Calculated properties

Task: estimate the r2SCAN + T-matrix and Boltzmann transport result for Ca on the C site (CaC) in 3C-SiC (F-43m) (BTE-RTA, T = 300 K, off-centre Ca with q = +2, n_def = 1 × 10^20 cm^-3, phonon–electron scattering omitted) (remark: this method missed its lab check on dopants that give free carriers; the defect's scattering is probably a little low; may not be converged in the phonon mesh).
Answer: frequency below which phonons carry 50% of the heat 1.9 THz and cutoff phonon mean free path for 50% accumulation of κ_lat 4200 nm

Q: What does r2SCAN+rVV10 give for O2 adsorbed on GaN(0001), with H on three in four of the top Ga atoms (coverage 0.95 per nm², intact) (remark: the slab has an unscreened polarization field; at best metastable, as a reacted form is lower in r2SCAN+rVV10)?
A: The net Bader charge of the adsorbate is -0.04 e, the VL shift upon adsorption is -0.24 eV and the unsigned net spin moment of the adsorbate by Hirshfeld population analysis is 1.89 μB.